Computed values

When CsYCdTe2Se (Cmcm) is calculated with RPBE, the electron effective mass is 0.37 m_e.
We ran PBE on Ti₂WNiSi₄ (Pm, No. 6) and found that its density of states within about 0.4 eV of the Fermi level is 0.446 states/eV per atom.